Computed values

the aqueous equilibrium [Ga(NH3)(H2O)5]³⁺ ⇌ [Ga(NH3)(OH)(H2O)4]²⁺ + H⁺ | ωB97M-V/SMD//B3LYP-D4 with no outer waters and a literature proton hydration energy (remark: this method missed its lab check; the method's mean absolute error on like measurements is 4.1 log units) | ionisation constant pKa at 25 °C -4.6 | standard Gibbs free energy of reaction at 25 °C -26.1 kJ/mol
hydroxylated bixbyite In2O3(111) surface with 3.4 bridging OH groups per nm², C atom (in C9H24HfN3; bonded to 2 H, N and C; one of 3 alike) of the adsorbed product of the step O-H* + Hf(NEtMe)4 → O-Hf(NEtMe)3* + HNEtMe, coverage 0.56 per nm² | PBEsol ΔSCF on r2SCAN+rVV10 geometries (remark: its lab check passed, but had no case like this; the product may have lower forms) | E_B(C 1s) (adsorbate-free surface E_vac = 0, calibrated to one experimental line) 289.49 eV
Ge(100)-(2×1) with 0.5 ML OH and 0.5 ML H, one of each per dimer, every OH on the same side of the dimer row, reaction O-H* + WF6 → O-WF5* + HF (first ligand exchange), 1.28 nm² cell | transition-state theory on HSE06-D3(BJ)//r2SCAN+rVV10 (remark: r2SCAN+rVV10 missed its lab check on barriers) | log10 of the reaction rate per free site in s⁻¹ from the gas at 1 Torr and 100 °C 0.8 | log10 of the reaction rate per free site in s⁻¹ from the gas at 1 Torr and 200 °C 0.8 | log10 of the reaction rate per free site in s⁻¹ from the gas at 1 Torr and 300 °C 0.7 | log10 of the reaction rate per free site in s⁻¹ from the gas at 1 Torr and 400 °C 0.8 | log10 of the rate constant in s⁻¹ from the adsorbed state at 100 °C 3.5 | log10 of the rate constant in s⁻¹ from the adsorbed state at 200 °C 5.6
Ta-substituted InGaZnO4 (R3m, 25% of the Zn sublattice, 3.1×10²¹ cm⁻³), crystal with Ga and Zn in separate layers, periodic array of neutral dopants, at the undoped r2SCAN lattice, site symmetry m, no spin-orbit coupling | TASK on r2SCAN geometries (remark: not checked against measurements; another form is close in energy, and other methods may prefer it; dopant states pin the Fermi level, so the carrier count is an estimate) | total moment μ_tot per dopant 1.58 μ_B | spin magnetic moment at the Ta site 1.03 μ_B | mag. moment on the atoms bonded to Ta -0.04 μ_B
reaction NiCl* → Ni* + Cl* on Ni-terminated δ-Ni2Si(100) (axes b < a < c) | harmonic transition-state theory on RPBE//rev-vdW-DF2 | log10 of the forward rate constant in s⁻¹ at 200 °C 10.4 | log10 of the forward rate constant in s⁻¹ at 300 °C 10.7 | log10 of the forward rate constant in s⁻¹ at 400 °C 11.0 | log₁₀(k_−1/s⁻¹), reverse step, per site with θ = 1 for each reacting adsorbate, T = 300 °C 11.4
N occupying the oxygen site in amorphous 3:1:1 In-Ga-Zn oxide, at an O site originally bonded to In at 2.12 Å, In at 2.24 Å, In at 2.34 Å, In at 2.37 Å | DD-PBE0 (remark: a learned potential made the glass; not checked against measurements, and a related check on crystals missed; one site in one model) | O-vacancy filling reaction energy vs. ½N2 (q_empty = 0, q_filled = -1, E_F at CBM, favorable below zero) 0.51 eV | O-vacancy filling reaction energy vs. ½N2 (q_empty = +2, q_filled = -1, E_F at CBM, favorable below zero) 0.87 eV
p(2×1)-O/Mo(110) (0.5 ML, threefold hollow), surface Mo atom (bonded to H, O and 10 Mo, and to Cl of the adsorbate; 1.1 Å below the adsorbate-free surface's top heavy atom) beside reacted HCl (split into Cl (on Mo) and H (on Mo)), coverage 0.89 per nm² | PBEsol ΔSCF on r2SCAN+rVV10 geometries (remark: other products may be lower) | Fermi-referenced Mo 3d5/2 XPS binding energy calibrated to a single measured peak 228.22 eV | Mo 3d5/2 binding energy shift relative to the substrate peak 0.33 eV
the aqueous cleavage of the Si-N bond of Si(NHSiH3)(NH2)2-NH2 (a cluster model of silicon nitride) by water (helped by H3PO4), 3 further explicit waters, etchant at 1 mol/L, associative path | ωB97M-V/SMD//B3LYP-D4 (remark: this method missed its lab check) | electronic energy of the exit-channel complex relative to the separated-reactant asymptote -147.3 kJ/mol
aqueous cleavage of the Si-O bond of Si(OH)3-OSO2OH (a cluster model of SiO2 in sulfuric acid) by H3PO4, 3 further explicit waters, etchant at 1 mol/L, associative path | ωB97M-V/SMD//B3LYP-D4 (remark: this method missed its lab check) | ΔE‡_elec(gas) contribution to ΔG‡ (25 °C) -1.7 kJ/mol | ΔΔG‡_solv (continuum model, 25 °C) 36.7 kJ/mol | ΔZPE‡ at 25 °C 0.1 kJ/mol | thermal enthalpy term ΔH‡_therm of the Gibbs energy of activation at 25 °C -2.1 kJ/mol | −TΔ‡S (25 °C) 3.6 kJ/mol
gas-phase dissociative ionization e⁻ + AsMe2(iPr) → AsMe2⁺ + iPr + 2 e⁻ | CCSD(T)//ωB97X-D3(BJ) (remark: not checked against measurements) | 0 K thermochemical threshold energy 10.45 eV
the aqueous half-reaction [MoOF4(HF)] + H⁺ + e⁻ ⇌ [MoF5(H2O)] | LC-ωPBE-D3(BJ)/SMD//B3LYP-D4 with no outer waters (remark: the same calculation in ωB97M-V/SMD missed its lab check; the method's mean absolute error on like measurements is 0.44 V) | standard electrode potential vs SHE 0.61 V
the gas-phase reaction HN(CH3)2 → CH3NCH2 + H2 | CCSD(T)//PBE0-D3(BJ) (remark: the same calculation in ωB97M-V missed its lab check on main-group barriers) | enthalpy of activation at 298 K for a single step 425.1 kJ/mol
diamond cubic Si (Fd-3m), Se on Si's site, net spin 1 μB at charge +1 and 0 μB at charge 0 | HSE06 hybrid DFT (remark: such values missed their lab check) | lattice relaxation energy in charge state +1, starting from the relaxed structure of charge state 0 0.02 eV | mean number of phonons emitted (Huang–Rhys factor) on relaxing in charge state +1 from the charge 0 geometry 0.53 | ħω_eff, charge state q = +1, along the +1/0 configuration coordinate 37 meV | lattice relaxation energy in charge state 0, starting from the relaxed structure of charge state +1 0.02 eV | mean number of phonons emitted (Huang–Rhys factor) on relaxing in charge state 0 from the charge +1 geometry 0.52 | ħω_eff, charge state q = 0, along the +1/0 configuration coordinate 37 meV
CH2C(C)NC adsorbed on Co/Si-terminated CoSi(100) | r2SCAN+rVV10//rev-vdW-DF2 (remark: the same calculation in rev-vdW-DF2 missed its lab check; the slab's lower magnetic state isn't used) | formation energy taking CH4(g), NH3(g) and H2(g) as reference states 6.65 eV
rock-salt MgO supercell with 1 of its 16 Mg atoms replaced by Be, (111) film at +1% biaxial strain, space group Cm | DFT-LDA (remark: not checked against measurements) | deformation energy vs. the unstressed lattice 4.2 meV per formula unit | mean in-plane stress σ_∥ (tension positive) 3.7 GPa
C interstitial inside the layer of free-standing monolayer 1T-SnS2 | HSE06 hybrid DFT (remark: the same atoms are lower as another defect; such sites, shapes and spins missed their lab check) | total spin magnetization for charge state +2 0.0 μ_B | d_NN(C–S), q = +2 1.84 angstrom | Q_B(C) at q = +2 -0.54 e | total spin magnetization for charge state +1 1 μ_B | d_NN(C–S), q = +1 1.83 angstrom | Q_B(C) at q = +1 -0.54 e
thermal ALD of NiSi on Ni/Si-terminated NiSi(111) from Ni(acac)2, then SiH3CH3, doses: 10 Pa for 2 s then 100 Pa for 10 s, with 5 s purges, acac: acetylacetonate | a mean-field microkinetic model on r2SCAN+rVV10//rev-vdW-DF2 (worse than guessing on published processes) (remark: this model missed its lab check; growth from the precursor alone may be false; the model has no sink for the precursor's carbon, so any that stays limits growth; saturation is unsure, as dense layers rebuild the surface; no growth of NiSi, with solid SiC favoured; that may be false, as this functional puts deposition too far uphill; not yet steady) | net number of Ni atoms deposited per unit area per cycle at 400 °C 0.00 atoms/nm² | net number of Si atoms deposited per unit area per cycle at 400 °C 0.00 atoms/nm²
gas-phase dissociative electron attachment e⁻ + AlMe3(SMe2) → AlMe2(SMe2) + CH3⁻ | ωB97M-V//ωB97X-D3(BJ) (remark: not checked against measurements) | 0 K thermochemical threshold energy 3.69 eV
gaseous MoCp(NH2), name: amido(cyclopentadienyl)molybdenum | binary-encounter-Bethe (BEB) theory on Hartree-Fock orbitals with an ωB97M-V threshold (remark: not checked against measurements; Hartree-Fock's electronic state may differ from DFT's) | total electron-impact ionization cross section at 50 eV 18.5 Å² | total electron-impact ionization cross section at 70 eV 19.4 Å² | total electron-impact ionization cross section at 100 eV 18.8 Å² | total electron-impact ionization cross section at 200 eV 14.9 Å² | total electron-impact ionization cross section at 500 eV 8.72 Å² | total electron-impact ionization cross section at 1000 eV 5.29 Å²
Al0.75Sc0.25N in the flat-layer P6_3/mmc-type hexagonal structure (planarity imposed), 16.7% of cation sites occupied by Y, clamped to the wurtzite phase's (0001) plane at +1% biaxial strain, one quasi-random Al28Sc12Y8N48 cell | r2SCAN+rVV10 | volume per cation site 22.83 Å^3 | c/a 1.360 | mean biaxial stress (tension positive) -14.7 GPa
CHOH(ads) → HCO(ads) + H(ads) on Si-terminated NbSi2(10-12) | harmonic transition-state theory on r2SCAN+rVV10//rev-vdW-DF2 (remark: the same calculation in rev-vdW-DF2 missed its lab check on barriers; the surface itself rearranges) | log10 of the forward rate constant in s⁻¹ at 200 °C 8.8 | log10 of the forward rate constant in s⁻¹ at 300 °C 9.6 | log10 of the forward rate constant in s⁻¹ at 400 °C 10.1 | log₁₀(k_−1/s⁻¹), reverse step, per site with θ = 1 for each reacting adsorbate, T = 300 °C 2.0
gaseous TiBr2⁺, cation of: titanium dibromide | ωB97M-V//ωB97X-D3(BJ) | ground-state 2S + 1 value 2
gas-phase reaction MnCp(CO)2(PEt3) → MnCp(CO)2 + PEt3 | a collision-limit estimate on CCSD(T)//PBE0-D3(BJ) (remark: not checked against measurements; a ground state's spin is unsure) | log10 of an upper bound on the high-pressure rate constant in s⁻¹ at 200 °C -5.7 | log10 of an upper bound on the high-pressure rate constant in s⁻¹ at 300 °C -0.9 | log10 of an upper bound on the high-pressure rate constant in s⁻¹ at 400 °C 2.4
amorphous In-Ga-Zn-O (In:Ga:Zn = 2:2:1), In atom (bonded to 5 O; to 6 O without the defect; 3.43 Å from the defect) at interstitial H (charge -1; as H on metal; nearest metals In at 1.9 Å, In at 2.0 Å, In at 2.8 Å, In at 3.1 Å and In at 3.4 Å) | HSE06 on r2SCAN geometries (remark: such values missed their lab check, which had only other elements; a learned potential made the glass; usually not the lowest form at this charge; the sign means little, as η is near 1) | quadrupole coupling constant C_Q of ¹¹⁵In -267 MHz